{"formula": "trigonal CaYPd8B2", "sg": "P-31m, trigonal", "xc": "LDA", "near-Fermi-level density of states (DOS, window half-width ≈ 0.4 eV) [states/eV per atom]": 0.304}
{"formula": "trigonal LiSr3Ru2O9", "sg": "P-3, trigonal", "case": "substitutional barium impurity at the strontium site (site 1 of 2), 1-in-9 replacement", "xc": "r2SCAN", "near-Fermi-level density of states (DOS, window half-width ≈ 0.4 eV) [states/eV per atom]": 0.574}
{"formula": "Hf3AlN", "sg": "Cmcm", "case": "Ru substituting for Hf (15-fold site), 1 in 18", "xc": "HSE06", "near-Fermi-level density of states (DOS, window half-width ≈ 0.4 eV) [states/eV per atom]": 0.365}
{"formula": "rhombohedral Ta5V2C7", "sg": "R-3m, rhombohedral", "case": "substitutional tungsten impurity at the tantalum site (site 3 of 3), 20% W doping", "xc": "r2SCAN", "near-Fermi-level density of states (DOS, window half-width ≈ 0.4 eV) [states/eV per atom]": 0.413}
{"formula": "Ni4Zn3Ga", "sg": "Pmma", "case": "neutral Ga vacancy, 32-atom cell", "xc": "r2SCAN", "near-Fermi-level density of states (DOS, window half-width ≈ 0.4 eV) [states/eV per atom]": 0.449}
{"formula": "monoclinic tungsten diarsenide (WAs2)", "sg": "C2/m, monoclinic", "case": "substitutional ruthenium impurity at the tungsten site, 1-in-12 replacement", "xc": "HSE06", "near-Fermi-level density of states (DOS, window half-width ≈ 0.4 eV) [states/eV per atom]": 0.277}
{"formula": "orthorhombic SrNi2Ge2", "sg": "Fmmm, orthorhombic", "xc": "PBEsol", "remark": "doubtful: it relaxed to a cell whose proportions differ from the given one's by over 8%", "near-Fermi-level density of states (DOS, window half-width ≈ 0.4 eV) [states/eV per atom]": 0.650}
{"formula": "tetragonal Zr4CoPd", "sg": "P4/mcc, tetragonal", "case": "neutral missing palladium atom, 24 atoms per supercell", "xc": "PBEsol", "near-Fermi-level density of states (DOS, window half-width ≈ 0.4 eV) [states/eV per atom]": 1.183}
{"formula": "hexagonal Ti2MoAlC2", "sg": "P6_3mc, hexagonal", "case": "substitutional indium impurity at the aluminum site, 1-in-8 replacement", "xc": "HSE06", "near-Fermi-level density of states (DOS, window half-width ≈ 0.4 eV) [states/eV per atom]": 0.259}
{"formula": "monoclinic PtPd3Ni4Si8", "sg": "Pm, monoclinic", "case": "neutral missing palladium atom (site 1 of 3), 32 atoms per supercell", "xc": "PBEsol", "near-Fermi-level density of states (DOS, window half-width ≈ 0.4 eV) [states/eV per atom]": 0.282}
{"formula": "rhombohedral Ta3Mo5", "sg": "R3m, rhombohedral", "case": "neutral antisite tantalum on the molybdenum sublattice (site 1 of 5), 32 atoms per supercell", "xc": "r2SCAN", "near-Fermi-level density of states (DOS, window half-width ≈ 0.4 eV) [states/eV per atom]": 0.584}
{"formula": "orthorhombic LiCa5Zn5Sn", "sg": "Imm2, orthorhombic", "xc": "SG4", "near-Fermi-level density of states (DOS, window half-width ≈ 0.4 eV) [states/eV per atom]": 0.549}
{"formula": "triclinic TiNb4TaC6", "sg": "P1, triclinic", "case": "neutral missing carbon atom (next to 4 Nb and 2 Ti), 36 atoms per supercell", "xc": "r²SCAN+SOC", "near-Fermi-level density of states (DOS, window half-width ≈ 0.4 eV) [states/eV per atom]": 0.323}
{"formula": "trigonal Ta5VCN5", "sg": "P3m1, trigonal", "case": "neutral missing vanadium atom, 48 atoms per supercell", "xc": "r2SCAN", "near-Fermi-level density of states (DOS, window half-width ≈ 0.4 eV) [states/eV per atom]": 0.346, "spin polarization around the Fermi energy [%]": 20.10, "total spin moment m_s of the cell [μB]": 1.306, "highest spin moment of any atom [μB]": 0.605}
{"formula": "TaWS3Se", "case": "nanosheet", "xc": "r²SCAN+SOC", "near-Fermi-level density of states (DOS, window half-width ≈ 0.4 eV) [states/eV per atom]": 0.360}
{"formula": "monoclinic Zr2MoN3", "sg": "C2/m, monoclinic", "case": "neutral missing zirconium atom (site 1 of 2), 36 atoms per supercell", "xc": "HSE12s", "near-Fermi-level density of states (DOS, window half-width ≈ 0.4 eV) [states/eV per atom]": 0.279}
{"formula": "triclinic Ta2V2C3", "sg": "P-1, triclinic", "xc": "optB88-vdW", "near-Fermi-level density of states (DOS, window half-width ≈ 0.4 eV) [states/eV per atom]": 0.498}
{"formula": "hexagonal Hf2ZrNbN4", "sg": "P-6m2, hexagonal", "case": "substitutional lead impurity at the zirconium site, 1-in-4 replacement", "xc": "r2SCAN", "near-Fermi-level density of states (DOS, window half-width ≈ 0.4 eV) [states/eV per atom]": 0.333}
{"formula": "trigonal HfWSi2C4", "sg": "P3m1, trigonal", "case": "substitutional aluminum impurity at the silicon site (site 1 of 2), 1-in-8 replacement", "xc": "MS0", "near-Fermi-level density of states (DOS, window half-width ≈ 0.4 eV) [states/eV per atom]": 0.313}
{"formula": "tetragonal TaIr", "sg": "I4_1/amd, tetragonal", "case": "substitutional niobium impurity at the tantalum site, 1-in-18 replacement", "xc": "vdW-DF-cx", "near-Fermi-level density of states (DOS, window half-width ≈ 0.4 eV) [states/eV per atom]": 0.609}
{"formula": "rhombohedral Zr3NbS8", "sg": "R-3m, rhombohedral", "xc": "rVV10", "near-Fermi-level density of states (DOS, window half-width ≈ 0.4 eV) [states/eV per atom]": 0.352, "G_VRH [GPa]": 19.31, "Young's modulus (Voigt–Reuss–Hill average) [GPa]": 49.93, "C11 [GPa]": 130.5, "C12 [GPa]": 28.02, "C13 [GPa]": 13.99}
{"formula": "Au4In7Bi", "sg": "P-43m", "case": "neutral In vacancy (site 3 of 3), 24-atom cell", "xc": "SOGGA", "near-Fermi-level density of states (DOS, window half-width ≈ 0.4 eV) [states/eV per atom]": 0.346}
{"formula": "Sr2PdIn2Sn4", "sg": "I4/mmm", "xc": "LDA", "near-Fermi-level density of states (DOS, window half-width ≈ 0.4 eV) [states/eV per atom]": 0.491}
{"formula": "Nb5Te4", "sg": "I4/m", "case": "Al substituting for Nb (7-fold site), 20% Al", "xc": "optB88-vdW", "near-Fermi-level density of states (DOS, window half-width ≈ 0.4 eV) [states/eV per atom]": 0.552}